With HSE06, we obtain for Sc on Si's site next to Si on C's site in 4H-SiC in P63mc (4H polytype, charge 0, spin 1/2, on the quasi-cubic site of C and the quasi-cubic site of Si, about C3v symmetry, nucleus: Sc with 4 C at 2.07 to 2.28 Å and 4 Si at 2.53 to 2.63 Å, part of the defect, 2.53 Å from the atom with the most spin) a net spin within the atom's Voronoi cell of 0.169 electrons, an atomic s spin population ρ$_{s}$ (PAW sphere) of 0.004 electrons, a PAW-sphere p spin population of the atom of 0.026 electrons and an integrated d spin density inside the atomic PAW sphere of 0.128 electrons.
With DD-PBE0 on HSE06 geometries, we obtain for a defect pair of O-site S and Hf-site Ta in monoclinic HfO$_{2}$ in No. 14 (charge 0, spin 1/2, on the O site with 3 Hf at a mean 2.08 Å, about C1 symmetry, nucleus: S with 1 Ta at 2.32 Å, 2 Hf at 2.38 to 2.53 Å and 1 O at 2.66 Å, part of the defect, 2.32 Å from the atom with the most spin) a net spin within the atom's Voronoi cell of 0.032 electrons.
Calculations on a defect pair of Hf-site Sc and a H interstitial in HfZrO$_{4}$ in No. 7 (polar orthorhombic phase, Hf and Zr in alternate (001) planes, charge -1, spin 1/2, about C1 symmetry, nucleus: Sc with 7 O at 2.10 to 2.32 Å and 1 H at 2.36 Å, part of the defect, 3.77 Å from the atom with the most spin) with PBEsol on HSE06 geometries (remark: this charge is never the stable one) yield a net spin within the atom's Voronoi cell of 0.006 electrons.
With PBEsol on HSE06 geometries, we obtain for interstitial Ta in zinc-blende GaAs in F-43m (charge +1, spin 1, about C3v symmetry, nucleus: Ga with 4 As at 2.44 to 2.45 Å, 4.7 Å from the atom with the most spin, mean of 6 alike) a net spin within the atom's Voronoi cell of 0.009 electrons.
With r2SCAN on HSE06 geometries, we obtain for a defect pair of Ga-site Ge and Ga-site Mn in GaN (charge +1, spin 2, about C1 symmetry, nucleus: Mn with 4 N at 1.92 to 2.08 Å, part of the defect and with the most spin) a net spin within the atom's Voronoi cell of 3.727 electrons.
Calculations on a defect pair of S on a lattice site and a Ni interstitial in Si (charge +1, spin 1/2, about C1 symmetry, nucleus: Si with 1 S at 2.32 Å and 3 Si at 2.34 to 2.37 Å, 4.21 Å from the atom with the most spin) with HSE06 yield a net spin within the atom's Voronoi cell of 0.049 electrons, an atomic s spin population ρ$_{s}$ (PAW sphere) of 0.001 electrons, a PAW-sphere p spin population of the atom of 0.016 electrons and an integrated d spin density inside the atomic PAW sphere of 0.001 electrons.
Calculations on Sn-site Os in rutile SnO$_{2}$ (charge +1, spin 3/2, about D2h symmetry, nucleus: Sn with 6 O at 2.05 to 2.12 Å, 3.72 Å from the atom with the most spin, mean of 4 alike) with DD-PBE0 on HSE06 geometries yield a net spin within the atom's Voronoi cell of 0.003 electrons.
Calculations on a defect pair of Al-site C and Al-site Ca in alpha-Al$_{2}$O$_{3}$ (charge +1, spin 1/2, about C1 symmetry, nucleus: Al with 6 O at 1.84 to 1.97 Å, 3.85 Å from the atom with the most spin) with r2SCAN on HSE06 geometries (remark: a lower, rearranged state exists) yield a net spin within the atom's Voronoi cell of 0.010 electrons.
With DD-PBE0 on HSE06 geometries, we obtain for a defect pair of a lattice vacancy and a F interstitial in Ge (at the measured lattice, charge 0, spin 1/2, about Cs symmetry, nucleus: Ge with 4 Ge at 2.44 to 2.46 Å, 4.03 Å from the atom with the most spin, mean of 2 alike) (remark: sensitive to the k-mesh) a net spin within the atom's Voronoi cell of 0.033 electrons.
With DD-PBE0 on HSE06 geometries, we obtain for a defect pair of La-site Al and La-site Y in A-type La$_{2}$O$_{3}$ (charge +1, spin 1/2, about C1 symmetry, nucleus: La with 7 O at 2.35 to 2.69 Å, 2.6 Å from the atom with the most spin) (remark: a lower, rearranged state exists) a net spin within the atom's Voronoi cell of -0.005 electrons.
With DD-PBE0 on HSE06 geometries, we obtain for a defect pair of Al-site Ga and a N monovacancy in AlN (charge +2, spin 1/2, about Cs symmetry, nucleus: Al with 4 N at 1.87 to 1.91 Å, 3.02 Å from the atom with the most spin, mean of 2 alike) a net spin within the atom's Voronoi cell of 0.004 electrons.
Calculations on Si-site Sc in sinoite (Si$_{2}$N$_{2}$O) (charge +1, spin 1, about C1 symmetry, nucleus: Sc with 1 O at 1.85 Å and 4 N at 1.97 to 2.87 Å, part of the defect, 2.17 Å from the atom with the most spin) with PBEsol on HSE06 geometries yield a net spin within the atom's Voronoi cell of -0.006 electrons.